DFT results

F at the coherent interface of W(001) with TiN(001) (site of lowest segregation energy, one solute atom per 0.80 nm², near-coincidence match of 1:1 surface cells, in-plane rotation 0°, misfit accommodated by straining TiN 5.9% and 5.9%) was studied in DFT-r2SCAN (remark: an idealized interface, with no sites tried inside the TiN; a lower, rearranged form isn't counted), where its smallest F-Ti spacing around the F solute equals 2.02 Å, its smallest F-W spacing around the F solute equals 2.10 Å, its smallest F-N spacing around the F solute equals 2.20 Å, its net atomic charge of the F solute (Bader) equals -0.81 e and its Voronoi cell volume of the F solute equals 10.2 Å3.

the gas-phase DI channel e⁻ + RuCl(CO)4 → 2e⁻ + Ru(CO)4⁺ + Cl was studied in r2SCAN-D4//ωB97X-D3(BJ) (remark: not checked against measurements), where its thermochemical reaction threshold ΔE(0 K) equals 10.60 eV.

An O atom (bonded to 2 In and 1 Ga; 3.73 Å from the defect) at an O vacancy (charge 0; the missing O was bonded to 1 In and 2 Ga; nearest metals Ga at 2.0 Å, In at 2.0 Å, Ga at 2.7 Å, Ga at 3.2 Å and In at 3.5 Å) in amorphous In-Ga oxide (In:Ga = 3:1) was studied in LAK on r2SCAN geometries (remark: such values missed their lab check; a learned potential made the glass), where its C_Q(¹⁷O) equals 4.22 MHz.

Ba-doped m-HfO2 (P21/c), 3.12 cat% Ba, with 1.56% compensating O vacancies (in-plane lattice fixed to the polar phase's (111) plane at 0% biaxial strain, most stable orientation of this phase, one Hf31BaO63 special quasirandom structure) was studied in DFT-PBEsol (remark: not checked against measurements; the monoclinic phase is strongly distorted), where its energy above the polar Pca2_1 film equals 43.2 meV per formula unit.

The etch step *AgBr + *Br → AgBr2(g) (the Ag is an adatom, and takes Br from the terrace) on Br-covered Ag(111) (0.9 Br atoms per nm² on the terrace) (1.15 nm² supercell) was studied in RPBE//r2SCAN+rVV10 (remark: not checked against measurements; the open-shell product is less sure), where its energy change of reaction through to fully separated products equals 1.80 eV, its desorption energy of the volatile product equals 1.78 eV and its E_des (from the most stable adsorbed form found) equals 1.98 eV.

Hdmap adsorbed on Si-terminated NiSi2(111) (Hdmap: 1-dimethylamino-2-propanol) was studied in rev-vdW-DF2, where its ΔZPE of adsorption equals 0.06 eV, its total net Bader charge summed over the adsorbate atoms equals -0.01 e, its ΔΦ (after minus before adsorption) at one adsorbate per 1.15 nm² equals -1.36 eV and its highest harmonic wavenumber of the adsorbate equals 3675 cm-1.

an isolated system of one neutral silicon atom and one neutral vanadium atom (zero of energy at infinitely separated atoms, lowest electronic state obtained) was studied in scalar-relativistic CCSD(T) (remark: not checked against measurements), where its pair interaction energy at an interatomic distance of 0.15 Å equals 11083.5 eV, its pair interaction energy at an interatomic distance of 0.2 Å equals 6337.7 eV, its pair interaction energy at an interatomic distance of 0.25 Å equals 4024.6 eV, its pair interaction energy at an interatomic distance of 0.3 Å equals 2739.8 eV, its pair interaction energy at an interatomic distance of 0.35 Å equals 1863.9 eV and its pair interaction energy at an interatomic distance of 0.4 Å equals 1302.1 eV.

Within ωB97M-V without VV10//ωB97X-D3(BJ), gaseous InCl3(NH3) (name: amminetrichloroindium) (remark: not checked against measurements) is found to have an α_iso (static, electronic) of 13.2 Å3.